Simulation summary

PBEsol+DMFT gives hexagonal Cr1 Ni3 (P6<sub>3</sub>/mmc) a largest long-lived d-shell local moment in the paramagnetic state of 2.369 μB and an instantaneous d-shell moment (maximum over sites) of 3.006 μB.
PBEsol+DMFT predicts that the Ti<sub>V</sub> defect (site 5 of 5) in triclinic O12 V5 (P1) (with 20% titanium) has a largest long-lived d-shell local moment in the paramagnetic state of 0.079 μB and an instantaneous d-shell moment (maximum over sites) of 1.469 μB.
PBEsol+DMFT predicts that MnFe4B2P (Fmmm) has a largest long-lived d-shell local moment in the paramagnetic state of 1.506 μB and an instantaneous d-shell moment (maximum over sites) of 2.347 μB.
PBEsol+DMFT gives orthorhombic Co1 Mo1 P1 (Pnma) a largest long-lived d-shell local moment in the paramagnetic state of 0.108 μB, an instantaneous d-shell moment (maximum over sites) of 1.753 μB and a ratio of the quasiparticle effective mass to the band mass of 1.236.